Calculated properties

monoclinic bismuth diselenide (BiSe₂) (space group C2/m, No. 12), +0.75% biaxial strain in the (001) plane by r2SCAN+D3(BJ) => V/N 28 Å³/atom
Y2TiIrSi2 (space group P-4m2) by r2SCAN => V/N 19 Å³/atom
orthorhombic Ta₄TiAl₃ (space group Fmmm, No. 69) by PBEsol => V/N 17 Å³/atom
rhombohedral Na₂PdBr₆ (space group R3̄, No. 148) by HSE06+D3(BJ) => V/N 26 Å³/atom
NbRu3O8 (space group C2/m) by AM05 => V/N 11 Å³/atom
trigonal Ca₃Al₃Sn₂SbO₁₄ (space group P321, No. 150) by MACE-MPA-0 (machine-learned potential) => V/N 13 Å³/atom
monoclinic TiZrVTe₆ (space group Cm, No. 8), +0.8% biaxial strain in the (001) plane by rVV10 => V/N 29 Å³/atom
tetragonal Ta₄NbGa₃ (space group I4/mmm, No. 139) by r2SCAN => V/N 17 Å³/atom
trigonal SrBa₂As₂ (space group P3̄m1, No. 164) by LDA => V/N 34 Å³/atom
monoclinic CsAgAu₂Se₂ (space group C2/m, No. 12), +1.6% biaxial strain in the (001) plane by PBEsol => V/N 31 Å³/atom
monoclinic NiAg₅In₄ (space group C2/m, No. 12), +1.2% biaxial strain in the (001) plane by PET-OMat-S (machine-learned potential) => V/N 22 Å³/atom
cubic Rb₂UBr₆ (space group Fm3̄m, No. 225) by PBEsol => V/N 35 Å³/atom
Ta2Se3 (space group P21/m), +3% biaxial strain in the (001) plane by PBEsol => V/N 20 Å³/atom
trigonal BaPb₂Te₃ (space group P3̄m1, No. 164) by PET-MAD-S 1.6 (machine-learned potential) => V/N 38 Å³/atom
rhombohedral Zn₆S₃Se₂Te (space group R3m, No. 160) by PET-OMat-S (machine-learned potential) => V/N 23 Å³/atom
orthorhombic GaAl₂N₃ (space group Imm2, No. 44) by r2SCAN => V/N 11 Å³/atom